Calculated properties

Q: What does one-shot HSE06 on r²SCAN+rVV10 orbitals and geometries give for a freestanding (110)-oriented tetragonal HfO₂ (P42/nmc) thin film with a thickness of 5 cation layers (indices defined for lattice constants 3.6, 3.6, 5.2 Å, nothing adsorbed, not allowed to lower its symmetry) (remark: not checked against measurements; keeps its phase only while its symmetry is held; the k-mesh can miss a band edge)?
A: The average ionization potential of the two surfaces is 8.25 eV, the average electron affinity (EA) of the top and bottom surfaces is 3.11 eV and the computed bandgap (counting any surface states) is 5.1 eV.

Q: What does LAK on r²SCAN geometries give for an O atom (bonded to 1 In, 1 Ga and 1 Zn; 3.46 Å from the defect) at interstitial H (charge +1; as a hydroxyl; nearest metals Zn at 2.3 Å, Zn at 2.4 Å, Zn at 2.5 Å, In at 2.5 Å and In at 2.7 Å) in glassy InGaZnO₄ (remark: such values missed their lab check; a learned potential made the glass)?
A: The nuclear quadrupole coupling constant C_Q of ¹⁷O is 3.71 MHz.

In the lab, Ir (phase not stated) shows a work function of 5.4 eV (zero-temperature intercept of linear fit in T).
Task: estimate the PBEsol result for the Ir (701) surface (Fm3̄m, cubic) (unreconstructed (100) vicinal) (remark: not checked against measurements).
Answer: E_vac − E_F 5.5 eV

Q: What does CCSD(T)//ωB97X-D3(BJ) give for the gas-phase electron-impact dissociative ionization CdO + e⁻ → Cd⁺ + O + 2e⁻ (remark: not checked against measurements; the neutral has a lower form)?
A: The thermochemical onset at 0 K is 9.58 eV.